{"formula": "C₂₀H₁₄Br₄N₆O₆", "sg": "P1̄, #2", "xc": "r2SCAN+rVV10", "energy separation between the two highest valence bands [eV]": 0.24}
{"formula": "Li₃ScSe₃ (lithium scandium selenide)", "sg": "R3̄, #148", "xc": "r²SCAN", "energy separation between the two highest valence bands [eV]": 0.24}
{"formula": "Rb₂SSe₂Tl₂", "sg": "C2/m, #12", "xc": "r2SCAN+rVV10", "energy separation between the two highest valence bands [eV]": 1.08}
{"formula": "LiInSnSe₄ (lithium indium tin selenide)", "sg": "I4̄, #82", "xc": "r2SCAN+rVV10", "energy separation between the two highest valence bands [eV]": 0.03}
{"formula": "Cs₃HgCl₅ (cesium mercury chloride)", "sg": "Pnma, #62", "xc": "r2SCAN+rVV10", "energy separation between the two highest valence bands [eV]": 0.00}
{"formula": "C₁₆H₂₂N₂O₅", "sg": "P1, #1", "xc": "r2SCAN+rVV10", "energy separation between the two highest valence bands [eV]": 0.32}
{"formula": "BaSb2Se4", "sg": "P21/c", "xc": "r2SCAN+rVV10", "energy separation between the two highest valence bands [eV]": 0.00}
{"formula": "Ca2InAlS5", "sg": "Cmc21", "xc": "r²SCAN", "energy separation between the two highest valence bands [eV]": 0.06}
{"formula": "KTlS₃ (potassium thallium sulfide)", "sg": "Cmc2₁, #36", "xc": "r2SCAN+rVV10", "energy separation between the two highest valence bands [eV]": 0.24}
{"formula": "C₁₁H₁₀N₂O₄", "sg": "P1̄, #2", "xc": "r2SCAN+rVV10", "energy separation between the two highest valence bands [eV]": 0.07}
{"formula": "Rb₂SrTa₂O₇ (rubidium strontium tantalum oxide)", "sg": "I4/mmm, #139", "xc": "r²SCAN", "energy separation between the two highest valence bands [eV]": 0.00}
{"formula": "gallium(II) sulfide", "sg": "Pnnm, #58", "xc": "r²SCAN", "energy separation between the two highest valence bands [eV]": 0.28}
{"formula": "rubidium molybdenyl iodate", "sg": "Pna2₁, #33", "xc": "r²SCAN", "energy separation between the two highest valence bands [eV]": 0.00}
{"formula": "Ir₃Si₅ (iridium silicide)", "sg": "P2₁/c, #14", "xc": "r²SCAN", "energy separation between the two highest valence bands [eV]": 0.00}
{"formula": "K₂LiIrCl₆ (potassium lithium iridium chloride)", "sg": "P3̄m1, #164", "xc": "r2SCAN+rVV10", "energy separation between the two highest valence bands [eV]": 0.03}
{"formula": "BF₄H₃O", "sg": "P1̄, #2", "xc": "r2SCAN+rVV10", "energy separation between the two highest valence bands [eV]": 0.01}
{"formula": "BaZrS3", "sg": "Pm-3m", "xc": "r2SCAN+rVV10", "energy separation between the two highest valence bands [eV]": 0.00}
{"formula": "ordered MgSe₀.₇₅S₀.₂₅", "sg": "Pm3̄m, #221", "xc": "r²SCAN", "energy separation between the two highest valence bands [eV]": 0.00}
{"formula": "potassium gallium hydride", "sg": "P4₂/nmc, #137", "xc": "r²SCAN", "energy separation between the two highest valence bands [eV]": 0.00}
{"formula": "CuInHfS3", "sg": "P21/m", "xc": "r²SCAN", "energy separation between the two highest valence bands [eV]": 0.15}
{"formula": "Cu2HgGeSe2S2", "sg": "Fmm2", "xc": "r²SCAN", "energy separation between the two highest valence bands [eV]": 0.00}
{"formula": "La2PtO2", "sg": "I4/mmm", "xc": "r²SCAN", "energy separation between the two highest valence bands [eV]": 0.18}
{"formula": "BiBrCdO₂", "sg": "P2₁/m, #11", "xc": "r2SCAN+rVV10", "energy separation between the two highest valence bands [eV]": 0.42}
{"formula": "RbNb2PS10", "sg": "Pc", "xc": "r²SCAN", "energy separation between the two highest valence bands [eV]": 0.00}
{"formula": "B₂BaNaO₆Sc", "sg": "R3̄, #148", "xc": "r²SCAN", "energy separation between the two highest valence bands [eV]": 0.01}
{"formula": "O₆SbTiTl", "sg": "P312, #149", "xc": "r²SCAN", "energy separation between the two highest valence bands [eV]": 0.04}
{"formula": "K₂Li₂SeTe", "sg": "P4mm, #99", "xc": "r2SCAN+rVV10", "energy separation between the two highest valence bands [eV]": 0.00}
{"formula": "sodium monouranate", "sg": "Pbca, #61", "xc": "r²SCAN", "energy separation between the two highest valence bands [eV]": 0.00}
{"formula": "CsTlBr₂ (cesium thallium bromide)", "sg": "R3̄m, #166", "xc": "r2SCAN+rVV10", "energy separation between the two highest valence bands [eV]": 0.77}
{"formula": "HfTiRh₂Bi₂ intermetallic", "sg": "Pm, #6", "xc": "r²SCAN", "energy separation between the two highest valence bands [eV]": 0.00}
{"formula": "Ho3AuO6", "sg": "P-1", "xc": "r²SCAN", "energy separation between the two highest valence bands [eV]": 0.25}
{"formula": "C₇H₆O₄N₃S₂Cl", "sg": "P1, #1", "xc": "r2SCAN+rVV10", "energy separation between the two highest valence bands [eV]": 0.29}